According to DFT-PBEsol, La2PdPtGe2N2 in P-4m2 has a volume of 17.2 Å³/atom.
At the hybrid DFT (HSE06) level, substitutional Ga on the Al site in CrFe2AlB4 in Pmmm (1 in every 4 substituted) shows a density of states within about 0.4 eV of the Fermi level of 0.198 states/eV per atom, a spin polarisation near the Fermi level of -14.04 %, a net spin moment of the cell of 19.96 μB and a largest spin moment on one atom of 2.002 μB.
At the BLYP level, the (010) surface of MgCd5Te6 in Cm (13.7 Å film) shows an ionization potential of 5.12 eV.
According to hybrid DFT (HSE06), ordered AlP0.75As0.25(11-20) surface in P3m1 (7.8-Å-thick slab) has a mean distance to the nearest neighbour of 2.335 Å, a distance between the film's outermost nuclei of 6.497 Å and a shortest distance between two atoms of 2.294 Å.
According to DFT-PBEsol, CoPdNi2(11-20) surface in P-6m2 (6.4-Å-thick slab) has a work function of 4.69 eV.
According to DFT (LDA), a neutral Sc-on-Sb antisite in ordered Sc5Sb1.5As1.5 in P-62m (32-atom supercell, referenced to the pure elements) (remark: doubtful: it includes the strain energy of another functional's geometry) has a formation energy of 3.64 eV.
At the DFT (r2SCAN) level, a neutral Br-site vacancy (4-fold site) in RaSrBr4 in R-3m (periodic cell with 24 atoms) shows a mean outward shift of the defect site's first shell of neighbours of -0.045 Å and a largest shift of a host atom of 0.106 Å.
According to hybrid DFT (HSE06), N substituting for C (next to 4 Hf and 2 Zr) in Hf2Zr3C5 in C2/m (1 in 15) has a substitution energy of -2.24 eV.
According to DFT (r2SCAN), ordered Hf0.5Zr0.5Ge(010) surface in Pmc2_1 (5.3-Å-thick slab) has a surface energy of 2.16 J/m2.
According to r2SCAN+D4, Al2Si2S3O3 in P1 (remark: doubtful) has an electron effective mass of 0.55 m_e.
At the hybrid DFT (HSE06) level, substitutional P on the N site in Sr2RhPtN in P4/mmm (1 in every 6 substituted) shows a substitution energy of 0.70 eV.
At the hybrid DFT (HSE06) level, a neutral Pb vacancy (site 1 of 3) in MgPb3S3Se in P1 (32-atom cell) shows a calculated widest gap near the Fermi level of 1.439 eV and a calculated gap between filled and empty levels of 0.000 eV.